Simulation summary

compound  space group  case  functional  remark  result
W  Im-3m, No. 229  periodically ordered alloy containing 1 Be_W per 16 W lattice sites, charge-neutral W₁₅Be cell with Pm-3m symmetry, uniaxial tensile loading along [100], all other stress components relaxed to zero  r2SCAN  -  transverse strain (along [010], at 1% tensile strain) -0.3 %; transverse strain (along [010], at 2.5% tensile strain) -0.7 %; transverse strain (along [010], at 5% tensile strain) -1.4 %; transverse strain (along [010], at 7.5% tensile strain) -2.1 %; transverse strain (along [010], at 10% tensile strain) -2.9 %; transverse strain (along [010], at 12.5% tensile strain) -3.8 %
3C-SiC  F-43m, No. 216  Br_C defect, +1 charge state, excluding phonon scattering by free carriers  PBEsol (partly with r2SCAN force constants) + T-matrix and Boltzmann transport  the same calculation in r2SCAN missed its lab check on dopants that give free carriers; the defect's scattering is probably a little low; may not be converged in the phonon mesh; from a small supercell, whose images affect the defect strongly  lattice thermal conductivity at 300 K (1e17 defects/cm³) 478 W/(m K); lattice thermal conductivity at 300 K (1e18 defects/cm³) 448 W/(m K); lattice thermal conductivity at 300 K (1e19 defects/cm³) 349 W/(m K); lattice thermal conductivity at 300 K (1e20 defects/cm³) 184 W/(m K)
Si  -  (Al_Si + Bi_Si) complex, charge-state-specific ground-state geometry  HSE06  -  lowest principal value of the elastic dipole (positive if it expands the crystal) (charge 0) 11.1 eV; middle principal value of the elastic dipole (positive if it expands the crystal) (charge 0) 12.3 eV; highest principal value of the elastic dipole (positive if it expands the crystal) (charge 0) 12.3 eV
reaction HfCp2Cl2(g) + SiH3N(CH3)2(g) → HfSi(s) + 2 CpH(g) + CH3NCH2(g) + 2 HCl(g)  -  -  r2SCAN+rVV10//rev-vdW-DF2  this method missed its lab check, putting depositions too far uphill  electronic reaction energy 5.40 eV; reaction free energy with each gas at 1 bar (200 °C) 3.15 eV; reaction free energy with each gas at 1 bar (300 °C) 2.72 eV; reaction free energy with each gas at 1 bar (400 °C) 2.29 eV
amorphous InGaO_x (In/Ga = 3/1)  -  In atom (with a share of the trapped electrons; neighbours O at 2.13, 2.18, 2.21 and 2.23 Å; nearest metal In at 2.81 Å; 3.61 Å from the defect) at an O vacancy holding one H (charge -1; as H on metal; the missing O was bonded to 4 In; nearest metals In at 2.0 Å, In at 2.3 Å, In at 2.3 Å, In at 2.3 Å and In at 3.6 Å)  LAK on r2SCAN geometries  such values missed their lab check, which had only other elements; a learned potential made the glass; it may ionize in a larger cell; metals trap two of the electrons, and in HSE06 such forms are almost never as stable as charge +1; the sign means little, as η is near 1  quadrupole coupling C_Q of ¹¹⁵In 115 MHz; field-gradient asymmetry η 0.91
θ-TaN(0001), with a full layer of NH in the places of the next N  -  reaction N-TaCl4* + NH2 → N-TaCl3(NH2)* + Cl (ligand's substitution by a radical; following N-H* + TaCl5 → N-TaCl4* + HCl; the grafted Ta is bonded to one N of the surface), 0.89 nm² supercell  rev-vdW-DF2//r2SCAN+rVV10  not checked against measurements; its electronic state is in doubt  activation barrier (from the adsorbed state) 0.37 eV; transition-state energy (relative to the separated reactants) -0.89 eV; reverse barrier (from the adsorbed products) 0.94 eV; overall barrier (largest rise from any state to a later one, desorption included) 2.13 eV
gas-phase reaction SiH(CH₃)₃ + CH₃SH → SiH(CH₃)₂(SCH₃) + CH₄  -  -  r2SCAN-D4//ωB97X-D3(BJ)  -  reaction enthalpy at 298 K -66.2 kJ/mol
(110) surface of CoF₂  -  reaction CoCl* + F* → Co vacancy + CoFCl(g) at a top Co atom (originally bonded to 5 F), 1.25 nm² supercell  rev-vdW-DF2//r2SCAN+rVV10  not checked against measurements; its electronic state is in doubt  desorption energy of the etch product 3.30 eV
wurtzite AlN  P63mc  O on N's site next to Ti on Al's site, in its lowest form at each charge  DD-r2SCAN  not checked against measurements  lowest principal value of the elastic dipole (positive if it expands the crystal) (charge 0) 3.0 eV; middle principal value of the elastic dipole (positive if it expands the crystal) (charge 0) 9.1 eV; highest principal value of the elastic dipole (positive if it expands the crystal) (charge 0) 12.3 eV
bare Ru(0001)  -  band of the antisymmetric deformation of CH3 bonded to C (4 modes per cell) at the reacting site after the step ZnEt* → Zn* + Et* (earlier: ZnEt2 dissociates at its bond to Et), 1.0 nm² cell  rev-vdW-DF2  such values missed their lab check in r2SCAN+rVV10; the product may have lower forms  harmonic wavenumber (intensity-weighted mean) 1422 cm-1
amorphous indium gallium zinc oxide with an atomic ratio of In:Ga:Zn = 3:2:1  -  O atom (bonded to 3 In and 1 Ga; 1.80 Å from the defect) at interstitial H (charge +1; as a hydroxyl; nearest metals Ga at 2.5 Å, In at 2.6 Å, In at 2.7 Å, In at 2.8 Å and In at 2.8 Å)  HSE06 on r2SCAN geometries  such values missed their lab check; a learned potential made the glass  quadrupole coupling C_Q of ¹⁷O 3.39 MHz
amorphous Ga-Zn oxide (Ga:Zn = 2:1)  -  Ga atom (bonded to 4 O at 1.80 to 1.87 Å), defect-free, quenched sample 5  r2SCAN  such values missed their lab check; a learned potential made the glass  quadrupole coupling C_Q of ⁷¹Ga -14.2 MHz; field-gradient asymmetry η 0.62